| Formula | Symmetry | Case | Method | Result |
|---|---|---|---|---|
| TiMnS4 | P2/m | two-dimensional crystal, 1 monolayer | PBEsol+DMFT | maximum PM-phase persistent d-shell moment 2.936 μB; largest equal-time local magnetic moment of any d shell 3.202 μB |
| Co3CuS8 | R-3 | Sn substituting for Co, 1 in 6 | PBEsol+DMFT | maximum PM-phase persistent d-shell moment 0.948 μB; largest equal-time local magnetic moment of any d shell 1.569 μB |
| NiCu5 | P-3m1 | (10-10) surface plane, 4.3 Å thick film | PBEsol+DMFT | maximum PM-phase persistent d-shell moment 0.350 μB; largest equal-time local magnetic moment of any d shell 1.001 μB; mass enhancement m*/m 1.741 |
| CoAg2Al2 | I4mm | - | PBEsol+DMFT | maximum PM-phase persistent d-shell moment 0.419 μB; largest equal-time local magnetic moment of any d shell 1.407 μB; mass enhancement m*/m 1.580 |
| V5Mn6Si | Cmmm | (010) surface, 6.0 Å film | PBEsol+DMFT | maximum PM-phase persistent d-shell moment 0.862 μB; largest equal-time local magnetic moment of any d shell 2.210 μB; mass enhancement m*/m 1.695 |
| CrZr2TaC4 | Cmmm | - | PBEsol+DMFT | maximum PM-phase persistent d-shell moment 2.058 μB; largest equal-time local magnetic moment of any d shell 2.635 μB |
| Ba3Ti2O6 | I4/mmm | (101) surface plane, 3.9 Å thick film | PBEsol+DMFT | maximum PM-phase persistent d-shell moment 0.889 μB; largest equal-time local magnetic moment of any d shell 1.371 μB |
| MnCu4ZnAl2 | P4/mmm | Hg substituting for Al (next to 8 Cu and 4 Mn), 1 in 8 | PBEsol+DMFT | maximum PM-phase persistent d-shell moment 3.187 μB; largest equal-time local magnetic moment of any d shell 3.387 μB |
| CoTi2S4 | C2/m | - | PBEsol+DMFT | maximum PM-phase persistent d-shell moment 0.639 μB; largest equal-time local magnetic moment of any d shell 1.536 μB; mass enhancement m*/m 1.775 |
| CrMn2Si | P4/mmm | neutral chromium vacancy, 32-atom supercell | PBEsol+DMFT | maximum PM-phase persistent d-shell moment 0.771 μB; largest equal-time local magnetic moment of any d shell 2.093 μB |
| Ta2MoN3 | P-6m2 | - | PBEsol+DMFT | maximum PM-phase persistent d-shell moment 0.111 μB; largest equal-time local magnetic moment of any d shell 1.674 μB |
| Co2B | I4/mcm | - | PBEsol+DMFT | maximum PM-phase persistent d-shell moment 0.432 μB; largest equal-time local magnetic moment of any d shell 1.483 μB |
| Ir3Rh | P6_3/mmc | (0001) surface plane, 4.4 Å thick film | PBEsol+DMFT | maximum PM-phase persistent d-shell moment 0.168 μB; largest equal-time local magnetic moment of any d shell 1.303 μB; mass enhancement m*/m 1.061 |
| Ni2AuCuN | P4/mmm | - | PBEsol+DMFT | maximum PM-phase persistent d-shell moment 0.159 μB; largest equal-time local magnetic moment of any d shell 1.042 μB; mass enhancement m*/m 1.553 |
| YFe2Ga2C | P4/mmm | neutral C-on-Ga antisite, 24-atom cell | PBEsol+DMFT | maximum PM-phase persistent d-shell moment 0.678 μB; largest equal-time local magnetic moment of any d shell 1.836 μB |
| Ir4Ni | I4/m | - | PBEsol+DMFT | maximum PM-phase persistent d-shell moment 0.181 μB; largest equal-time local magnetic moment of any d shell 1.064 μB; mass enhancement m*/m 1.180 |
| τ-Co23B6 | - | manganese on the cobalt site (next to 12 Co), 1 of 23 replaced | PBEsol+DMFT | maximum PM-phase persistent d-shell moment 2.506 μB; largest equal-time local magnetic moment of any d shell 3.034 μB |
| NiSiO3 | C2/c | - | PBEsol+DMFT | maximum PM-phase persistent d-shell moment 1.894 μB; largest equal-time local magnetic moment of any d shell 1.922 μB |
| Chevrel-phase SrMo6Se8 | - | phosphorus on the selenium site (3-fold site), 1 of 16 replaced | PBEsol+DMFT | maximum PM-phase persistent d-shell moment 0.111 μB; largest equal-time local magnetic moment of any d shell 1.730 μB |
| WCo5 | P-62m | (10-10) surface plane, 15.1 Å thick film | PBEsol+DMFT | maximum PM-phase persistent d-shell moment 0.915 μB; largest equal-time local magnetic moment of any d shell 1.623 μB; mass enhancement m*/m 1.956 |
| α-V2O5 | Pmmn | - | PBEsol+DMFT | maximum PM-phase persistent d-shell moment 0.036 μB; largest equal-time local magnetic moment of any d shell 1.462 μB |
| PbMnBr4 | P2/m | - | PBEsol+DMFT | maximum PM-phase persistent d-shell moment 4.883 μB; largest equal-time local magnetic moment of any d shell 4.894 μB |
| CrRh2Te4 | C2/m | (110) surface plane, 7.5 Å thick film | PBEsol+DMFT | maximum PM-phase persistent d-shell moment 3.625 μB; largest equal-time local magnetic moment of any d shell 3.824 μB |
| Ti5CuSb2 | I4/mcm | - | PBEsol+DMFT | maximum PM-phase persistent d-shell moment 0.283 μB; largest equal-time local magnetic moment of any d shell 1.704 μB |